* AgCuZnSnTe4 (space group I-4, No. 82): r2SCAN+rVV10 free path beyond which half of the heat is carried at 300 K by the Boltzmann equation in r2SCAN 103.8 nm, share of the heat-carrying phonons' scattering that is by four-phonon collisions at 300 K by the Boltzmann equation in r2SCAN 21.0 %
* TaW (space group Fd-3m): DFT (r2SCAN) volume 16.8 Å³/atom
* cubic perovskite KUO3, temperature: 300: Boltzmann equation in the hybrid HSE06 mean width of the phonons, as a share of their frequency, at 300 K by the Boltzmann equation in HSE06 3.59 %, share of the lattice thermal conductivity that is tunnelling between modes at 300 K by the Boltzmann equation in HSE06 5.56 %
* LiBaP (lithium barium phosphide) (space group P-6m2, No. 187): DFT (r2SCAN) density 3.81 g/cm³, energy above competing phases 39 meV/atom, cohesive energy 3.40 eV/atom